{"compound": "Lu6Os7Ge5", "space_group": "P-62m, #189", "method": "DFT-r2SCAN", "formation enthalpy [eV/atom]": -0.55}
{"compound": "LuAc3Te6", "space_group": "R-3c, #167", "method": "r²SCAN+D4", "formation enthalpy [eV/atom]": -1.76}
{"compound": "GaCrF6", "space_group": "R-3, #148", "method": "DFT-PBE", "formation enthalpy [eV/atom]": -2.61}
{"compound": "La4Mn", "space_group": "P-3m1, #164", "method": "DFT-PBE", "formation enthalpy [eV/atom]": 0.24}
{"compound": "Cu2As2O7", "space_group": "C2/m", "method": "DFT-PBEsol", "formation enthalpy [eV/atom]": -0.95}
{"compound": "Rb2C14(CO3)", "space_group": "P-6, #174", "method": "r²SCAN+rVV10", "formation enthalpy [eV/atom]": -0.52}
{"compound": "RaAc2S4", "space_group": "I-42d", "method": "DFT-r2SCAN", "formation enthalpy [eV/atom]": -2.47}
{"compound": "Ba2Ag2CoO2Se2", "space_group": "I4/mmm, #139", "method": "DFT-r2SCAN", "formation enthalpy [eV/atom]": -1.49}
{"compound": "SrZrBi", "space_group": "I4/mmm", "system": "no spin", "method": "DFT-r2SCAN", "formation enthalpy [eV/atom]": -0.63}
{"compound": "Gd2Pt2Cu3Zn5", "space_group": "R3m, #160", "method": "r²SCAN+rVV10", "formation enthalpy [eV/atom]": -0.51}
{"compound": "KAlO2", "space_group": "P2_12_12_1, #19", "method": "DFT-r2SCAN", "formation enthalpy [eV/atom]": -2.81, "observed": "KAlO2 (Pbca): formation enthalpy = -1141 kJ/mol (298 K)"}
{"compound": "Mn3FeCrS5", "space_group": "C222_1, #20", "method": "r²SCAN+rVV10", "formation enthalpy [eV/atom]": -0.89}
{"compound": "alpha-AlF3", "space_group": "R-3c, #167", "method": "DFT-HSE06", "formation enthalpy [eV/atom]": -3.73, "observed": "formation enthalpy = -356.3 kcal/mol (298 K)"}
{"compound": "TiRh", "space_group": "Cmmm, #65", "method": "DFT-r2SCAN", "formation enthalpy [eV/atom]": -0.82, "observed": "TiRh (phase not stated): formation enthalpy = -143 kJ/mol (calorimetry at 1400 K, high-temperature mixing calorimetry)"}
{"compound": "V6IrPt", "space_group": "Pm-3, #200", "method": "DFT-r2SCAN", "formation enthalpy [eV/atom]": -0.52}
{"compound": "BaMnRuP2", "space_group": "P4/nmm", "method": "DFT-r2SCAN", "formation enthalpy [eV/atom]": -1.06}
{"compound": "CsLa2CuSe4", "space_group": "R3m, #160", "system": "spin polarization neglected", "method": "r²SCAN+rVV10", "formation enthalpy [eV/atom]": -1.74}
{"compound": "Cs2Co2O5", "space_group": "C2", "method": "r²SCAN+U", "formation enthalpy [eV/atom]": -1.21}
{"compound": "BaAlF5", "space_group": "Cmcm, #63", "method": "DFT-r2SCAN", "formation enthalpy [eV/atom]": -4.05}
{"compound": "MgMn2P2", "space_group": "P21/m", "method": "r²SCAN+rVV10", "formation enthalpy [eV/atom]": -0.58}
{"compound": "KTaWO6", "space_group": "Cm, #8", "method": "DFT-r2SCAN", "formation enthalpy [eV/atom]": -2.64}
{"compound": "CsMnFeTe3", "space_group": "C222_1, #20", "method": "r²SCAN+rVV10", "formation enthalpy [eV/atom]": -0.60}
{"compound": "Tl2TeBr6", "space_group": "I4/m, #87", "method": "r²SCAN+rVV10", "formation enthalpy [eV/atom]": -0.68}
{"compound": "Sr3CTe", "space_group": "Pm-3m, #221", "method": "r²SCAN+rVV10", "formation enthalpy [eV/atom]": -0.54}
{"compound": "ZnCo(SeO3)2", "space_group": "P2_1/c, #14", "method": "r²SCAN+U", "formation enthalpy [eV/atom]": -1.17}
{"compound": "MnAlSiN3", "space_group": "Cc, #9", "method": "DFT-r2SCAN", "formation enthalpy [eV/atom]": -1.22}
{"compound": "Zn3PCl3", "space_group": "Pm, #6", "method": "r²SCAN+rVV10", "formation enthalpy [eV/atom]": -1.00}
{"compound": "Hf8Fe11Co4Zn", "space_group": "C2/m, #12", "method": "DFT-r2SCAN", "formation enthalpy [eV/atom]": -0.25}
{"compound": "Mg2MnP2", "space_group": "Fdd2", "method": "DFT-r2SCAN", "formation enthalpy [eV/atom]": -0.64}
{"compound": "Ba3FeO5", "space_group": "Fmmm, #69", "method": "r²SCAN+U", "formation enthalpy [eV/atom]": -2.50}
{"compound": "Ba2NH", "space_group": "R-3m, #166", "method": "DFT-PBE", "formation enthalpy [eV/atom]": -0.51}
{"compound": "Ba3GeO", "space_group": "Pm-3m", "method": "r²SCAN+rVV10", "formation enthalpy [eV/atom]": -1.53}